DFT results

hexagonal indium monosulfide (InS) (space group P-6m2) / PET-OMat-S (machine-learned potential) (remark: doubtful: it includes the strain energy of another functional's geometry) / ΔE (vs. P63/mmc phase): 3.50 meV/atom
w-BN (space group P63mc) / PET-OMat-S (machine-learned potential) (remark: doubtful: it includes the strain energy of another functional's geometry) / ΔE (vs. P63/mmc phase): 62.12 meV/atom
cubic diamond (carbon) / optB86b-vdW / ΔE (vs. P63/mmc phase): 36.71 meV/atom
CuSe (space group F-43m) / DFT (PBE) (remark: doubtful: it includes the strain energy of another functional's geometry) / ΔE (vs. P63/mmc phase): -5.61 meV/atom